DFT results

With ωB97M-V//ωB97X-D3(BJ), we obtain for the gas-phase dissociation AlCl(NEt2) → AlCl + NEt2 (remark: not checked against measurements) a bond dissociation energy at 0 K of 1.64 eV.

Calculations on the gas-phase dissociation B(vinyl)3 → B(vinyl)2 + C2H3 with r2SCAN-D4//ωB97X-D3(BJ) (remark: not checked against measurements) yield a bond dissociation energy at 0 K of 4.04 eV.

Calculations on the dissociation of an isolated Ir(allyl) molecule into atomic iridium and an allyl radical with ωB97M-V//ωB97X-D3(BJ) (remark: not checked against measurements; unsure, as CCSD(T) disagrees; includes a large, rough spin-orbit shift) yield a bond dissociation energy at 0 K of 2.91 eV.

With r2SCAN-D4//ωB97X-D3(BJ), we obtain for the CuF + OH dissociation channel of the isolated CuF(OH) molecule (remark: not checked against measurements; the double hybrid and the other functionals disagree) a bond dissociation energy at 0 K of 3.32 eV.

Calculations on the gas-phase dissociation InMe2(OH) → InMe(OH) + CH3 with CCSD(T)//ωB97X-D3(BJ) (remark: not checked against measurements) yield a bond dissociation energy at 0 K of 2.65 eV.

With B2GP-PLYP-D3(BJ)//ωB97X-D3(BJ), we obtain for the gas-phase dissociation GaHBr2 → GaBr2 + H (remark: not checked against measurements) a bond dissociation energy at 0 K of 3.09 eV.

With CCSD(T)//ωB97X-D3(BJ), we obtain for the MoO2 + NH2 dissociation channel of the isolated MoO2(NH2) molecule (remark: not checked against measurements; some of this molecule's thresholds have a large triples correction) a bond dissociation energy at 0 K of 4.26 eV.

With CCSD(T)//ωB97X-D3(BJ), we obtain for the gas-phase dissociation HfEtCl2 → HfEtCl + Cl (remark: not checked against measurements; the spin-orbit correction may lower a closed shell slightly too much) a bond dissociation energy at 0 K of 5.05 eV.

With r2SCAN-D4//ωB97X-D3(BJ), we obtain for the gas-phase dissociation TaCl2(OH) → TaCl(OH) + Cl (remark: not checked against measurements; a ground state's spin is unsure) a bond dissociation energy at 0 K of 4.96 eV.

With ωB97M-V//ωB97X-D3(BJ), we obtain for the gas-phase dissociation AlCpCl → AlCl + Cp (remark: not checked against measurements) a bond dissociation energy at 0 K of 1.45 eV.

Calculations on the gas-phase dissociation BHBr2 → BBr2 + H with B2GP-PLYP-D3(BJ)//ωB97X-D3(BJ) (remark: not checked against measurements) yield a bond dissociation energy at 0 K of 4.32 eV.

Calculations on the gas-phase dissociation SiH3(OMe) → SiH3 + OCH3 with B2GP-PLYP-D3(BJ)//ωB97X-D3(BJ) (remark: not checked against measurements) yield a bond dissociation energy at 0 K of 4.69 eV.

Calculations on the MoO2(NH2) + NH2 dissociation channel of the isolated MoO2(NH2)2 molecule with ωB97M-V//ωB97X-D3(BJ) (remark: not checked against measurements) yield a bond dissociation energy at 0 K of 3.72 eV.

With B2GP-PLYP-D3(BJ)//ωB97X-D3(BJ), we obtain for the gas-phase dissociation MoCl2(NMe2) → MoCl2 + NMe2 (remark: not checked against measurements) a bond dissociation energy at 0 K of 3.56 eV.

Calculations on the gas-phase dissociation AlH3(thf) → AlH3 + THF (thf: tetrahydrofuran) with ωB97M-V//ωB97X-D3(BJ) (remark: not checked against measurements) yield a bond dissociation energy at 0 K of 1.05 eV.

Calculations on the gas-phase dissociation InMeI2 → InI2 + CH3 with ωB97M-V//ωB97X-D3(BJ) (remark: not checked against measurements) yield a bond dissociation energy at 0 K of 2.55 eV.

Calculations on the dissociation of NbO2Br into NbO2 and Br in the gas phase with r2SCAN-D4//ωB97X-D3(BJ) (remark: not checked against measurements) yield a bond dissociation energy at 0 K of 4.11 eV.

With B2GP-PLYP-D3(BJ)//ωB97X-D3(BJ), we obtain for the gas-phase dissociation AlMe2(SH) → AlMe2 + SH (remark: not checked against measurements) a bond dissociation energy at 0 K of 4.16 eV.

Calculations on the gas-phase dissociation InH2(NHMe) → InH2 + NHMe with ωB97M-V//ωB97X-D3(BJ) (remark: not checked against measurements) yield a bond dissociation energy at 0 K of 2.96 eV.

Calculations on the dissociation of GeH(SiH3) into Ge(SiH3) and H in the gas phase with PBE0-D3(BJ)//ωB97X-D3(BJ) (remark: not checked against measurements) yield a bond dissociation energy at 0 K of 2.78 eV.

Calculations on the dissociation of SiFI2 into SiI2 and F in the gas phase with B2GP-PLYP-D3(BJ)//ωB97X-D3(BJ) (remark: not checked against measurements) yield a bond dissociation energy at 0 K of 4.70 eV.

Calculations on the gas-phase dissociation EtCHO → CH3CH2CO + H (parent molecule: propanal) with CCSD(T)//ωB97X-D3(BJ) (remark: not checked against measurements) yield a bond dissociation energy at 0 K of 3.78 eV.

With PBE0-D3(BJ)//ωB97X-D3(BJ), we obtain for the dissociation of MoO2Cl(OH) into MoO2(OH) and Cl in the gas phase (remark: not checked against measurements) a bond dissociation energy at 0 K of 4.27 eV.

Calculations on the RuH2(PF3)2 + PF3 dissociation channel of the isolated RuH2(PF3)3 molecule with r2SCAN-D4//ωB97X-D3(BJ) (remark: not checked against measurements) yield a bond dissociation energy at 0 K of 1.94 eV.

With CCSD(T)//ωB97X-D3(BJ), we obtain for the dissociation of SiH4 into SiH3 and H in the gas phase (remark: not checked against measurements) a bond dissociation energy at 0 K of 3.89 eV.

Calculations on the gas-phase dissociation InCl(OMe) → InCl + OCH3 with CCSD(T)//ωB97X-D3(BJ) (remark: not checked against measurements) yield a bond dissociation energy at 0 K of 1.03 eV.

Calculations on the gas-phase dissociation InMe(SiH3) → In(SiH3) + CH3 with PBE0-D3(BJ)//ωB97X-D3(BJ) (remark: not checked against measurements) yield a bond dissociation energy at 0 K of 1.27 eV.

Calculations on the dissociation of PCl3 into PCl2 and Cl in the gas phase with B2GP-PLYP-D3(BJ)//ωB97X-D3(BJ) (remark: not checked against measurements) yield a bond dissociation energy at 0 K of 3.18 eV.

Calculations on the gas-phase dissociation SiMe2(NH2)2 → SiMe(NH2)2 + CH3 with r2SCAN-D4//ωB97X-D3(BJ) (remark: not checked against measurements) yield a bond dissociation energy at 0 K of 3.63 eV.

With B2GP-PLYP-D3(BJ)//ωB97X-D3(BJ), we obtain for the gas-phase dissociation Mn(CO)3 → Mn(CO)2 + CO (remark: not checked against measurements; spin-contaminated) a bond dissociation energy at 0 K of 0.71 eV.

Calculations on the dissociation of C2F3I into C2F3 and I in the gas phase (parent molecule: trifluoroiodoethylene) with ωB97M-V//ωB97X-D3(BJ) (remark: not checked against measurements) yield a bond dissociation energy at 0 K of 2.87 eV.

Calculations on the gas-phase dissociation HfClBr3 → HfBr3 + Cl with ωB97M-V//ωB97X-D3(BJ) (remark: not checked against measurements) yield a bond dissociation energy at 0 K of 5.21 eV.